1. LiCa2CuSb4 [P-4m2]: r2SCAN+rVV10 smallest principal plasma frequency ħω_p 2.55 eV, planar-surface αs 36 %, −ε′/ε″ (633 nm) 1.38, reflectance R at λ = 633 nm 63 %, light transmittance τv of a layer of thickness 10 nm under daylight illumination 65 %, polarization contrast in reflectance at 633 nm 56 points
2. Ru₂YAs₂ [I4/mmm], wavelength: 633, thickness: 10: PBEsol smallest principal plasma frequency ħω_p 3.27 eV, plasma frequency anisotropy ωp,mid/ωp,max along the principal axes 0.63, reflectance R at λ = 633 nm 47 %, −ε′/ε″ (633 nm) 0.00, L* 72, a* value 1